{"formula": "Mn5Ir", "sg": "Cmmm", "case": "(1 5 1) surface plane", "xc": "DFT-r2SCAN", "work function Φ [eV]": 4.4}
{"formula": "AgBi2F12", "sg": "P-1", "case": "(10-2) surface", "xc": "r2SCAN+rVV10", "γ_surf [J m-2]": 0.3}
{"formula": "AgBiP2S6", "sg": "P-1", "xc": "r2SCAN+rVV10", "formation enthalpy [eV atom⁻¹]": -0.4}
{"formula": "Mn7GeN2", "sg": "P4/mmm", "xc": "DFT-r2SCAN", "mean atomic volume [A^3/atom]": 13}
{"formula": "Sr3Sc2O6", "sg": "R-3c", "xc": "DFT-r2SCAN", "mean atomic volume [A^3/atom]": 14}
{"formula": "Mn3Se2S4", "sg": "P3m1", "xc": "DFT-r2SCAN", "mean atomic volume [A^3/atom]": 20}
{"formula": "Cd3Ga2Te6", "sg": "C2", "xc": "DFT-r2SCAN", "bulk modulus B [GPa]": 32}
{"formula": "Cs3SbS3", "sg": "P213", "case": "(2 1 1) surface plane", "xc": "r2SCAN+rVV10", "γ_surf [J m-2]": 0.3}